Task: estimate the DFT-PBE result for a neutral Pt-on-Mn antisite in CuAu-I-type MnPt (32-atom host supercell).
Answer: DOS near EF (about ±0.4 eV) 0.544 states/eV per atom, spin polarization around the Fermi energy 1.35 %, M_tot per cell 3.353 μB and maximum local spin moment 3.669 μB

Task: estimate the DFT-PBEsol result for a neutral H interstitial in rock-salt ScN (Fm-3m) (32-atom cell).
Answer: DOS near EF (about ±0.4 eV) 0.068 states/eV per atom

Task: estimate the DFT (LDA) result for a neutral vacant Rh site in AsNiRh (P4/nmm) (24-atom host supercell).
Answer: DOS near EF (about ±0.4 eV) 0.347 states/eV per atom

Task: estimate the DFT-PBEsol result for a neutral vacant Mo site in a sheet of MoReS4 (36-atom host supercell).
Answer: DOS near EF (about ±0.4 eV) 0.173 states/eV per atom

Task: estimate the DFT-r2SCAN result for a neutral vacant N site in rock-salt hafnium nitride (Fm-3m) (32-atom host supercell).
Answer: DOS near EF (about ±0.4 eV) 0.313 states/eV per atom

Task: estimate the DFT-PBE result for filled skutterudite Fe4LaSb12.
Answer: DOS near EF (about ±0.4 eV) 0.360 states/eV per atom, spin polarization around the Fermi energy -41.89 % and maximum local spin moment 0.309 μB

Q: What does DFT (LDA) give for WC-type niobium nitride ((0001) biaxial strain, ε∥ = -0.5%)?
A: The DOS near EF (about ±0.4 eV) is 0.133 states/eV per atom.

Q: What does DFT-PBEsol give for Si at the C position in B1 hafnium carbide (1 out of 27)?
A: The DOS near EF (about ±0.4 eV) is 0.152 states/eV per atom.

Task: estimate the DFT (LDA) result for Ni2PdPt2 (Cm).
Answer: DOS near EF (about ±0.4 eV) 1.548 states/eV per atom, spin polarization around the Fermi energy -33.52 % and maximum local spin moment 0.720 μB

Q: What does DFT-r2SCAN give for Al2Ga4N4PSb (Cm) (remark: doubtful)?
A: The DOS near EF (about ±0.4 eV) is 0.106 states/eV per atom.

Q: What does LAK give for Si2Sn (Cm) (remark: doubtful)?
A: The DOS near EF (about ±0.4 eV) is 0.040 states/eV per atom.

Q: What does DFT-PBEsol give for Cu at the Be position in BeCo (Pm-3m) (1 out of 16)?
A: The DOS near EF (about ±0.4 eV) is 0.984 states/eV per atom, the spin polarization around the Fermi energy is -41.36 % and the maximum local spin moment is 0.469 μB.

Q: What does DFT-PBE give for a 2D slab of CIY?
A: The DOS near EF (about ±0.4 eV) is 0.245 states/eV per atom.

Q: What does DFT-PBE give for yttrium nickel borocarbide (I4/mmm)?
A: The DOS near EF (about ±0.4 eV) is 0.396 states/eV per atom.

Q: What does DFT (LDA) give for I at the Se position (next to 3 Pt) in PtSe4Ta (P-3m1) (1 out of 16)?
A: The DOS near EF (about ±0.4 eV) is 0.445 states/eV per atom.

Task: estimate the vdW-DF result for Sb at the Se position (next to 3 Pt) in HfPtSe4 (P-3m1) (Sb doping level: 25%).
Answer: DOS near EF (about ±0.4 eV) 0.498 states/eV per atom

Task: estimate the TPSS result for Hf at the Ti position in MoTi (Pm-3m) (1 out of 16).
Answer: DOS near EF (about ±0.4 eV) 1.509 states/eV per atom

Q: What does DFT-PBEsol give for a neutral Hf vacancy (6-fold site) in Hf2Zr2CN2 (R3m) (28-atom cell)?
A: The DOS near EF (about ±0.4 eV) is 0.462 states/eV per atom.

Task: estimate the PW91 result for a neutral vacant N site (next to 3 Mo and 3 Ti) in Mo3N4Ti (P-6m2) (32-atom host supercell).
Answer: DOS near EF (about ±0.4 eV) 0.476 states/eV per atom

Task: estimate the DFT-PBE result for a neutral vacant N site in rock-salt titanium nitride (Fm-3m) (32-atom host supercell).
Answer: DOS near EF (about ±0.4 eV) 0.431 states/eV per atom

Task: estimate the WC result for a neutral N-on-C antisite in Ti3CN2 (Immm) (30-atom cell).
Answer: DOS near EF (about ±0.4 eV) 0.346 states/eV per atom

Task: estimate the DFT-PBEsol result for Ag at the Ni position (site 2 of 3) in Ni3Pt4 (Cm) (Ag doping level: 16.7%).
Answer: DOS near EF (about ±0.4 eV) 1.383 states/eV per atom, spin polarization around the Fermi energy -37.12 %, M_tot per cell 5.05 μB and maximum local spin moment 0.747 μB

Task: estimate the DFT-PBEsol result for Sc substituting for Zr (next to 2 C and 4 N) in Zr2CN (P4/mmm) (1 in 16).
Answer: DOS near EF (about ±0.4 eV) 0.220 states/eV per atom

Task: estimate the DFT (LDA) result for Zn at the Co position in mattagamite (cobalt ditelluride) (1 out of 8).
Answer: DOS near EF (about ±0.4 eV) 0.703 states/eV per atom, M_tot per cell 0.000 μB and maximum local spin moment 0.000 μB

Task: estimate the AM05 result for a substitutional Hf impurity in alpha-zirconium (1 out of 36).
Answer: DOS near EF (about ±0.4 eV) 1.048 states/eV per atom

Task: estimate the DFT-PBE result for a neutral vacant Cu site in CoCuHf2 (P4/mmm) (32-atom host supercell).
Answer: DOS near EF (about ±0.4 eV) 0.892 states/eV per atom

Task: estimate the r2SCAN+SOC result for W at the Ti position (site 4 of 4) in C3N3Nb2Ti4 (Pm) (W doping level: 25%).
Answer: DOS near EF (about ±0.4 eV) 0.355 states/eV per atom

Q: What does DFT-r2SCAN give for W at the vanadium position (next to 6 N) in CNRuV (P3m1) (1 out of 8) (remark: doubtful: the average over energy may be far from the value at the Fermi level itself, and can even change the other way)?
A: The DOS near EF (about ±0.4 eV) is 0.567 states/eV per atom.

Q: What does DFT-PBE give for a neutral vacant Te site (site 1 of 2) in IrSeTe (R3) (24-atom host supercell)?
A: The DOS near EF (about ±0.4 eV) is 0.570 states/eV per atom.

Task: estimate the DFT-PBE result for AuYZn4 (P6/mmm).
Answer: DOS near EF (about ±0.4 eV) 0.402 states/eV per atom, Hill-averaged shear modulus GH 27.82 GPa, Hill Young's modulus EH 75.11 GPa, C11 143.5 GPa, C12 57.37 GPa and C13 61.53 GPa

Task: estimate the DFT-PBE result for a neutral Pt-on-Co antisite in Al3CoPtRh (P4mm) (24-atom host supercell).
Answer: DOS near EF (about ±0.4 eV) 0.428 states/eV per atom, spin polarization around the Fermi energy 3.15 %, M_tot per cell 3.044 μB and maximum local spin moment 0.892 μB

Q: What does DFT-PBE give for Mo at the Hf position (site 2 of 2) in ordered Hf0.75Zr0.25C (R-3m) (1 out of 12)?
A: The DOS near EF (about ±0.4 eV) is 0.204 states/eV per atom.